{"formula": "ordered K0.5Li0.5F", "sg": "C2/m", "xc": "PET-MAD-S 1.6 (machine-learned potential)", "remark": "doubtful: the cell and its end members may not have kept one structure", "energy of mixing from KF and LiF in the Fm-3m structure [meV/atom]": 100.2}
{"formula": "K2LiF3", "sg": "C2/c", "xc": "DFT (LDA)", "remark": "doubtful: it includes the strain energy of another functional's geometry", "energy of mixing from KF and LiF in the Fm-3m structure [meV/atom]": 121.9}